According to HSEsol, Sb substituting for P (site 2 of 2) in Cu3P2O8 [R3] (1 in 4) (remark: not the ground state) has a calculated gap between filled and empty levels of 2.794 eV, a net spin moment of the cell of 6 μB and a largest spin moment on one atom of 0.760 μB.

At the PET-OMAD-S (machine-learned potential) level, ordered Al₂.₅Ga₀.₅NAs₂ [Cm] shows a transverse speed of sound in a polycrystal of 3.107 km/s and an elastic Debye temperature of 392.5 K.